First-principles data

## acetylacetone (enol) adsorbed on bare MgO(100), coverage 0.71 per nm², intact
rev-vdW-DF2//r2SCAN+rVV10 results
remark: at best metastable, as a reacted form is lower in r2SCAN+rVV10
adsorbate binding energy E_b (more negative = stronger binding): -0.75 eV

## reaction Mo(CH2CHCH2)Cp(CO)2* + H* → Mo(CH2CHCH2)(CO)2* + CpH* on Mo(321)
harmonic transition-state theory on r2SCAN+rVV10//rev-vdW-DF2 results
remark: the same calculation in rev-vdW-DF2 missed its lab check on barriers; the barrier may be far too high, as the path may not begin at the reactant's lowest pose; only an estimate, as no saddle converged
lg(k_f/s⁻¹) at 200 °C, site-normalised, unit coverages: -20.7
lg(k_f/s⁻¹) at 300 °C, site-normalised, unit coverages: -14.5
lg(k_f/s⁻¹) at 400 °C, site-normalised, unit coverages: -10.2
log10 of the reverse rate constant in s⁻¹ at 300 °C, per site at unit coverages: -18.6